Computed values

We ran DFT (PBEsol) on a substitutional O impurity (O_Ge) in diamond-cubic Ge in Fd-3m, #227 (q = -1, S = 1/2, O displaced into an interstitial-vacancy-like configuration) (remark: from a small supercell, whose images affect the defect strongly; the host's gap nearly or wholly closes in this functional; rough, as an atom is too loosely held to be harmonic; the force constants are rough; sensitive to a small gap between the defect's levels) and found that its O–Ge stretching force constant for the 2 nearest Ge atoms among the neighbors of O and of its initial site is 9.7 eV/Å², its O–Ge stretching force constant for the 3rd nearest Ge among the neighbors of O and of its initial site is -0.4 eV/Å² and its stretching constant k(O–Ge) for the 4th nearest Ge among atoms neighboring O or its starting site is 0.2 eV/Å².